Simulation summary

H⁻ formation from gaseous SiH2F2 by electron-induced ion-pair dissociation, leaving SiHF2⁺ / B2GP-PLYP-D3(BJ)//ωB97X-D3(BJ) (remark: not checked against measurements) / thermochemical threshold Eth(0 K) 11.85 eV
gas-phase dissociative ionization e⁻ + Re(O)Me → ReMe + O⁺ + 2 e⁻ / r2SCAN-D4//ωB97X-D3(BJ) (remark: not checked against measurements; includes a large, rough spin-orbit shift) / thermochemical threshold Eth(0 K) 20.62 eV
gas-phase dissociative electron attachment e⁻ + HfCl4(NHMe2) → HfCl3(NHMe2) + Cl⁻ / ωB97M-V//ωB97X-D3(BJ) (remark: not checked against measurements) / thermochemical threshold Eth(0 K) 1.55 eV
gas-phase dissociative electron attachment e⁻ + InH2(SMe) → InH2⁻ + SMe / CCSD(T)//ωB97X-D3(BJ) (remark: not checked against measurements) / thermochemical threshold Eth(0 K) 1.72 eV
loss of Cl⁻ from HfHCl2 on gas-phase electron attachment to leave neutral HfHCl / CCSD(T)//ωB97X-D3(BJ) (remark: not checked against measurements) / thermochemical threshold Eth(0 K) 1.78 eV
gas-phase reaction e + Al(CF3)2 → CF3⁺ + Al(CF3) + 2e / ωB97M-V//ωB97X-D3(BJ) (remark: not checked against measurements) / thermochemical threshold Eth(0 K) 10.44 eV
gas-phase reaction e + AsO2(OH) → OH⁺ + AsO2 + 2e / ωB97M-V//ωB97X-D3(BJ) (remark: not checked against measurements) / thermochemical threshold Eth(0 K) 16.12 eV
loss of H⁻ from IrH(CO)4 on gas-phase electron attachment to leave neutral Ir(CO)4 / PBE0-D3(BJ)//ωB97X-D3(BJ) (remark: not checked against measurements) / thermochemical threshold Eth(0 K) 2.42 eV
loss of Cl⁻ from CoFCl on gas-phase electron attachment to leave neutral CoF / r2SCAN-D4//ωB97X-D3(BJ) (remark: not checked against measurements; a ground state's spin is unsure) / thermochemical threshold Eth(0 K) 0.76 eV
ionizing electron–Hf(NCO) collision yielding NCO⁺ + Hf + 2e in the gas phase / ωB97M-V//ωB97X-D3(BJ) (remark: not checked against measurements; an atom's spin-orbit lowering may be too small) / thermochemical threshold Eth(0 K) 16.90 eV
the gas-phase ion-pair formation e⁻ + SnEtCl2 → SnEtCl⁺ + Cl⁻ + e⁻ / r2SCAN-D4//ωB97X-D3(BJ) (remark: not checked against measurements) / thermochemical threshold Eth(0 K) 7.16 eV
the gas-phase dissociative electron attachment e⁻ + Ta(SiCl3)Cl4 → Ta(SiCl3)Cl3 + Cl⁻ / B2GP-PLYP-D3(BJ)//ωB97X-D3(BJ) (remark: not checked against measurements) / thermochemical threshold Eth(0 K) 0.38 eV
gas-phase electron-impact dissociative ionization InHBr + e⁻ → H⁺ + InBr + 2e⁻ / CCSD(T)//ωB97X-D3(BJ) (remark: not checked against measurements) / thermochemical threshold Eth(0 K) 14.35 eV
gas-phase dissociative electron attachment e⁻ + Ta(NtBu)(OH) → Ta(NtBu) + OH⁻ / ωB97M-V//ωB97X-D3(BJ) (remark: not checked against measurements; spin-contaminated) / thermochemical threshold Eth(0 K) 3.42 eV
CN⁺ + CN + 2e⁻ channel in electron ionization of gaseous C2N2, parent molecule: cyanogen / r2SCAN-D4//ωB97X-D3(BJ) / thermochemical threshold Eth(0 K) 19.86 eV
the gas-phase ion-pair formation e⁻ + TaO2(OH) → TaO2⁺ + OH⁻ + e⁻ / PBE0-D3(BJ)//ωB97X-D3(BJ) (remark: not checked against measurements) / thermochemical threshold Eth(0 K) 11.94 eV
loss of Cl⁻ from GeCl2(CO) on gas-phase electron attachment to leave neutral GeCl(CO) / B2GP-PLYP-D3(BJ)//ωB97X-D3(BJ) (remark: not checked against measurements) / thermochemical threshold Eth(0 K) 0.26 eV
gas-phase ion-pair formation e⁻ + cyclohexanone → C6H9O⁺ (SMILES O=C1[CH]CCCC1) (rearranged) + H⁻ + e⁻ / ωB97M-V//ωB97X-D3(BJ) (remark: not checked against measurements) / thermochemical threshold Eth(0 K) 10.57 eV
gas-phase dissociative ionization e⁻ + La(iPr-fmd)2 → La(iPr-fmd)⁺ (rearranged) + iPr-fmd + 2 e⁻, iPr-fmd: N,N'-diisopropylformamidinato / PBE0-D3(BJ)//ωB97X-D3(BJ) (remark: not checked against measurements) / thermochemical threshold Eth(0 K) 9.15 eV
loss of H⁻ from GeH3F on gas-phase electron attachment to leave neutral GeH2F / ωB97M-V//ωB97X-D3(BJ) (remark: not checked against measurements) / thermochemical threshold Eth(0 K) 2.77 eV
gas-phase dissociative electron attachment e⁻ + InMe(CF3) → InMe⁻ + CF3 / ωB97M-V//ωB97X-D3(BJ) (remark: not checked against measurements) / thermochemical threshold Eth(0 K) 1.16 eV
gas-phase dissociative ionization e⁻ + Mg(OEt) → Mg + OEt⁺ (rearranged) + 2 e⁻ / PBE0-D3(BJ)//ωB97X-D3(BJ) (remark: not checked against measurements) / thermochemical threshold Eth(0 K) 8.77 eV
gas-phase dissociative ionization e⁻ + SiMe2(OtBu) → SiMe(OtBu)⁺ + CH3 + 2 e⁻ / r2SCAN-D4//ωB97X-D3(BJ) (remark: not checked against measurements) / thermochemical threshold Eth(0 K) 9.61 eV
the gas-phase dissociative ionization e⁻ + RuH2 → RuH⁺ + H + 2 e⁻ / ωB97M-V//ωB97X-D3(BJ) (remark: not checked against measurements; a ground state's spin is unsure) / thermochemical threshold Eth(0 K) 10.85 eV